Calculated properties

| Formula | Symmetry | Case | Method | Total spin moment m$_{s}$ of the cell [μ_B] | Largest local spin magnetic moment μ$_{spin}$ [μ_B] |
|---|---|---|---|---|---|
| CaCdI4 | C2/m | Se substituting for I (next to 1 Ca and 2 Cd), 1 in 24 | BEEF-vdW | 1.003 | 0.422 |